First-principles data

Formula & Symmetry & System & Theory & Result \\
\hline
Y$_{3}$Sb$_{5}$O$_{12}$ & #217 & 121Sb Mössbauer spectrum & DFT-r2SCAN & mean isomer shift against InSb -2.81 mm/s \\
ScPd$_{7}$Sb$_{2}$ & #139 & 121Sb Mössbauer spectrum & DFT-r2SCAN & isomer shift against InSb (Sb) 1.28 mm/s; quadrupole coupling (Sb) 3.25 mm/s; field gradient Vzz (Sb) -7.41 ×10²¹ V/m²; field gradient's asymmetry (Sb) 0.00 \\